Computed values

Compound & Case & Theory & Remark & ⁷¹Ga quadrupole coupling constant (C_Q) [MHz] & Electric-field-gradient (EFG) asymmetry η \\
\hline
low-density non-crystalline InGaZnO$_{4}$ (mass density 4.75 g/cm³) & Ga atom (bonded to 4 O; 3.87 Å from the defect) at interstitial H (charge -1; as H on metal; nearest metals Ga at 1.6 Å, Zn at 2.4 Å, Ga at 3.3 Å, Zn at 3.4 Å and Zn at 3.5 Å) & r2SCAN & such values missed their lab check; a learned potential made the glass; usually not the lowest form at this charge & 16.8 & 0.25 \\